DFT results

When a neutral Pd vacancy in RuRh5Pd2 (I4/mmm) (32-atom cell) is calculated with HSE, the D(E) averaged from about 0.4 eV below to about 0.4 eV above EF is 0.975 states/eV per atom.

When a film with its surfaces parallel to the (100) planes of Ag4 Al3 (about 11 Å thick ({211} on the underlying cubic axes), with Li for the outermost Ag) is calculated with GGA-PBEsol, the mean nearest-neighbour distance is 2.684 Å, the z_max − z_min of the atomic positions is 10.08 Å and the distance from a substituent to the closest unsubstituted atom of the slab is 2.673 Å.

When tetragonal Al2 Ca1 Zn2 (No. 129) is calculated with M06-SX, the D(E) averaged from about 0.4 eV below to about 0.4 eV above EF is 0.279 states/eV per atom.

When the (110) surface of MoO2 (Fm-3m) (8.7 Å film) is calculated with r²SCAN, the ionization energy is 4.21 eV.

We ran r²SCAN on cubic Fe1 O6 Ra2 Ta1 (No. 225) (remark: not the ground state) and found that its a-axis length is 8.225 Å.

When AgTaO3 (P4/mbm) is calculated with GW (G0W0@r2SCAN), the calculated lowest direct band-gap energy E_dir is 3.362 eV.

We ran RPA@r2SCAN on monoclinic B4 Ta3 W1 (No. 8) and found that its mixing enthalpy with respect to Cmcm WB and Cmcm TaB is -9.965 meV/atom.

We ran GGA-PBEsol on monoclinic Au8 Ga2 Sb1(110) surface (No. 12) (7.5 Å film) and found that its calculated band gap Eg is 0.00 eV.

When orthorhombic Ga1 Sb3 Sn1 Zn1(010) surface (No. 44) (8.9 Å film) is calculated with BEEF-vdW (remark: doubtful: it includes the strain energy of another functional's geometry), the surface energy γ is 0.51 J/m^2.

We ran r²SCAN on tetragonal Cu1 In4 Pd1 (No. 123) and found that its a-axis length is 4.507 Å, its c is 6.297 Å, its crystallographic density Dx is 8.170 g/cm³, its mean nearest-neighbour distance is 2.739 Å and its mean interatomic distance between copper and its 8 nearest neighbouring atoms is 2.734 Å.

We ran MEAM (force field) on monoclinic Pd7 Ti3(100) surface (No. 12) (13.7 Å film) and found that its surface energy γ is 2.56 J/m^2.

When tetragonal Ti5 W1 Zn2(100) surface (No. 139) (4.5 Å film) is calculated with HSE (remark: doubtful: it includes the strain energy of another functional's geometry), the surface energy γ is 2.12 J/m^2.

When monoclinic C3 Hf1 N2 Y4 (No. 8) is calculated with r²SCAN, the D(E) averaged from about 0.4 eV below to about 0.4 eV above EF is 0.473 states/eV per atom and the mixing enthalpy with respect to I4/m Y4HfN5 and I4/m Y4HfC5 is -2.543 meV/atom.

We ran HSEsol on a neutral Ti vacancy defect (Vac(Ti)) in orthorhombic O9 Pb3 Sn1 Ti2 (No. 25) (30-atom cell) and found that its calculated largest gap near EF is 2.063 eV and its calculated ε(lowest unoccupied) − ε(highest occupied) is 0.349 eV.

We ran LDA on monoclinic Cd1 Pb1 S4 Sn2 (No. 12) (remark: doubtful: it includes the strain energy of another functional's geometry) and found that its formation energy from the elements is -0.55 eV/atom.

We ran LDA on a neutral N interstitial defect (N(i)) in trigonal Al3 Cu2 Rh1 (No. 164) (36-atom cell) and found that its D(E) averaged from about 0.4 eV below to about 0.4 eV above EF is 0.270 states/eV per atom.

We ran r²SCAN on the (10-10) surface of BaCu4As2 (R-3m) (3.6 Å film) and found that its surface energy γ is 0.97 J/m^2.

We ran r2SCAN+rVV10 on orthorhombic Ti1 Zn6 Zr5 (No. 65) and found that its D(E) averaged from about 0.4 eV below to about 0.4 eV above EF is 0.474 states/eV per atom.

We ran HSE03 on tetragonal Ca1 Ga4 Ti2 (No. 139) and found that its calculated band gap Eg is 0.00 eV.

When a Re substitutional on Mn (Re(Mn)) in full-Heusler MnCo2Ge (1 in 8) is calculated with r²SCAN, the a-axis length is 5.715 Å, the average bond length at the dopant site (8 nearest neighbors) is 2.472 Å and the ΔV_atom/V_atom is 1.559 %.

When the (010) surface of Ag2PdO2 (Immm) (4.5 Å film) is calculated with LAK (remark: doubtful: it includes the strain energy of another functional's geometry), the surface energy γ is 0.79 J/m^2.

We ran r2SCAN+rVV10 on L12 NbRu3 and found that its D(E) averaged from about 0.4 eV below to about 0.4 eV above EF is 1.045 states/eV per atom.

We ran r²SCAN on a film with its surfaces parallel to the (110) planes of Co2 Pt1 (about 7 Å thick ({100} on the underlying cubic axes), with Rh for the outermost Co) and found that its D(E) averaged from about 0.2 eV below to about 0.2 eV above EF is 0.942 states/eV per atom, its spin polarization near the Fermi level is -40.80 % and its largest local magnetic moment (spin contribution) is 2.145 μB.

When Mg substituting for Al (site 4 of 4) in In3Al4As4Sb3 (Cm) (1 in 12) is calculated with LDA (remark: doubtful: it includes the strain energy of another functional's geometry), the substitution energy is 0.22 eV.